VHf3SSe7, 2D sheet; BLYP; electronic DOS in a window of about ±0.2 eV centered on the Fermi energy 0.432 states/eV per atom; spin polarisation near the Fermi level 80.05 %; maximum atom-resolved spin moment 1.154 Bohr magnetons
ReTaS2Te2 (No. 156), +1.5% (0001) biaxial strain, out-of-plane dimension fixed; GGA-PBE; electronic DOS in a window of about ±0.2 eV centered on the Fermi energy 0.833 states/eV per atom
fluorite-type Sn2Pt, (001) biaxial strain, ε = -2.4%; PBE+SOC; electronic DOS in a window of about ±0.2 eV centered on the Fermi energy 0.336 states/eV per atom; average Fermi velocity 8.308 10⁵ m/s
CdZn (No. 227); GGA-PBE; electronic DOS in a window of about ±0.2 eV centered on the Fermi energy 0.344 states/eV per atom; average Fermi velocity 15.97 10⁵ m/s